Calculated properties

NaSbBr4, 2D sheet, constrained to the AgSbBr4 lattice by DFT (LDA) (remark: doubtful) => reciprocal of the direction-averaged inverse hole effective mass 1.941 m0
Na2MnCl4 (space group Pbam), +3% uniaxial strain along [001], other dimensions held by DFT-PBE => reciprocal of the direction-averaged inverse hole effective mass 2.646 m0, maximum atom-resolved spin moment 4.472 Bohr magnetons, energy relative to the unstrained structure 2.595 meV/atom, σ_uniaxial (tensile > 0) 1.313 GPa
trigonal Ba2PbTi3O9 (space group P-3m1) by DFT-r2SCAN => reciprocal of the direction-averaged inverse hole effective mass 0.830 m0
orthorhombic TiSi2O6 (space group C222) by DFT-PBE => reciprocal of the direction-averaged inverse hole effective mass 2.132 m0
orthorhombic AgMgHBr2 (space group Pmmm) by DFT (LDA) => reciprocal of the direction-averaged inverse hole effective mass 0.850 m0
BaMgSe2O7 (space group Ama2) by DFT-r2SCAN (remark: doubtful) => reciprocal of the direction-averaged inverse hole effective mass 2.003 m0
trigonal Li3LaPAs (space group P3m1) by DFT-PBE => reciprocal of the direction-averaged inverse hole effective mass 0.464 m0, arithmetic mean of the Voigt and Reuss shear moduli 41.54 GPa, Young's modulus (Voigt–Reuss–Hill average) 99.27 GPa, elastic constant C11 117.1 GPa, elastic constant C12 22.42 GPa
monoclinic ZnGeN2 (space group P2_1/c) by DFT-PBE => reciprocal of the direction-averaged inverse hole effective mass 0.590 m0
rhombohedral Cd6HgTe7 (space group R3m) by PBE+D3 (remark: doubtful: the gap is so narrow that the bands may be inverted) => reciprocal of the direction-averaged inverse hole effective mass 0.076 m0
Li2ZrF6 (space group P-31m) by DFT-PBEsol (remark: doubtful) => reciprocal of the direction-averaged inverse hole effective mass 2.247 m0
orthorhombic CdSSe4 (space group Pmn2_1) by r2SCAN+D3(BJ) => reciprocal of the direction-averaged inverse hole effective mass 0.537 m0
VReS4, 2D sheet by DFT-PBE => reciprocal of the direction-averaged inverse hole effective mass 3.029 m0